Simulation summary

At the rev-vdW-DF2 level, the reaction Sc(cyclo[C(CH2)CHCHCHCH])* → Sc* + cyclo[C(CH2)CHCHCHCH]* on Al/Sc-terminated Al3Sc(111) precovered with 12.1 N per nm² (1.16 nm² cell) (remark: the layer has a lower arrangement that the search missed; the surface itself rearranges; counts from the reactant's rearranged layer; the top may be too high, as its layer is in a higher form than the reactant's; may include a further rebuilding of the surface) shows a length of the breaking Sc-C bond in the transition state of 2.70 angstrom, a transition-state imaginary-mode wavenumber with immobile slab atoms, sign dropped of 58 1/cm, a net charge on the adsorbate at the saddle point (Bader partitioning) of 0.01 e and a ΔZPE‡ (forward) of -0.05 eV.